{"compound": "ZrTiMoO6", "space_group": "Pc, monoclinic", "method": "r2SCAN+U shifted to the HSE06 gap", "computed absorption edge offset above E_g [eV]": 0.41, "absorption threshold for vertical transitions at α = 10 μm⁻¹ [eV]": 2.81, "optical absorption coefficient for vertical transitions at a wavelength of 589 nm [per μm]": 5.7, "ideal solar cell efficiency for a 0.5 μm thick absorber with direct absorption only [%]": 21.1}
{"compound": "La2MgIn", "space_group": "Fm-3m, cubic", "method": "r²SCAN", "formation energy from the elements [eV/atom]": -0.41}
{"compound": "PdPtCu2", "space_group": "P4/mmm, tetragonal", "method": "r²SCAN", "CIELAB lightness L*": 83, "a*": -1, "CIE 1976 b* coordinate": 7, "colour coordinate C* (CIELAB)": 7}
{"compound": "ordered RuBr0.5Cl2.5", "space_group": "Pmmn, orthorhombic", "method": "r2SCAN+rVV10", "magnetisation μ_0M [T]": 0.046, "spin polarization at E_F [%]": -61}
{"compound": "KTl2AsBr6", "space_group": "R-3, rhombohedral", "method": "r2SCAN+rVV10", "E(VB) − E(VB−1) [eV]": 0.14}
{"compound": "Ag2CuF6", "space_group": "P21/c, monoclinic", "method": "r²SCAN", "shear modulus μ [GPa]": 18.3, "Young's modulus [GPa]": 50.3, "Poisson coefficient": 0.37, "mass density [g/cc]": 5.35, "bulk modulus [GPa]": 64.6, "elastic anisotropy (universal index)": 3.3}
{"compound": "Ni7GaGe2", "space_group": "I4/mmm, tetragonal", "method": "r²SCAN", "real relative permittivity (n² − k²) at 633 nm": -8.9, "imaginary permittivity ε″ at 633 nm": 17}
{"compound": "Ba2NpSe2S2", "space_group": "I4/mmm, tetragonal", "method": "r2SCAN+rVV10", "number of electrons in occupied 5p states per Ba atom": 6.0, "Ba 5p-band center vs. VBM (occupied states) [eV]": -13.00, "number of electrons in occupied 6d states per Np atom": 2.6, "number of electrons in occupied 5f states per Np atom": 4.0, "Np 5f-band center vs. VBM (occupied states) [eV]": -0.78, "number of electrons in occupied 4p states per Se atom": 5.0}
{"compound": "HfFe4Cu", "space_group": "F-43m, cubic", "method": "r²SCAN", "reflectance at 450 nm [%]": 51, "reflectance at 550 nm [%]": 60, "reflectance at 633 nm [%]": 60, "reflectance at 650 nm [%]": 61}
{"compound": "TaNb6Al", "space_group": "Pm-3, cubic", "method": "r²SCAN", "imaginary part of the interband dielectric function at 3 eV": 17, "imaginary part of the interband dielectric function at 5 eV": 11}
{"compound": "TiV2Pd9", "space_group": "P4/mmm, tetragonal", "method": "r²SCAN", "maximum spin moment within an atomic sphere [μB]": 1.84}
{"compound": "CaLa4Cu6S10", "space_group": "P-1, triclinic", "method": "r²SCAN", "bulk elastic modulus [GPa]": 76}
{"compound": "CaMg2Pt", "space_group": "Cmcm, orthorhombic", "method": "r²SCAN", "imaginary part of the interband dielectric function at 0.5 eV": 70, "imaginary part of the interband dielectric function at 0.75 eV": 40, "imaginary part of the interband dielectric function at 1 eV": 25, "imaginary part of the interband dielectric function at 1.25 eV": 21, "imaginary part of the interband dielectric function at 1.5 eV": 16, "imaginary part of the interband dielectric function at 2 eV": 9.6}
{"compound": "Rb2C6O4Br2·2H2O", "space_group": "P21/c, monoclinic", "method": "r2SCAN+rVV10 shifted to the HSE06 gap", "refractive index n (λ → ∞)": 1.86, "clamped-ion dielectric permittivity ε(∞)": 3.45, "n(589 nm)": 2.00, "long-wavelength birefringence": 0.466, "double refraction for 589 nm light": 0.598, "absorption threshold for vertical transitions at α = 1 μm⁻¹ [eV]": 2.34}
{"compound": "KCaPrCl6", "space_group": "P-31c, trigonal", "method": "r2SCAN+rVV10", "E(VB) − E(VB−1) [eV]": 0.00}
{"compound": "Y3ZnGe2", "space_group": "Pnma, orthorhombic", "method": "r²SCAN", "formation energy from the elements [eV/atom]": -0.83}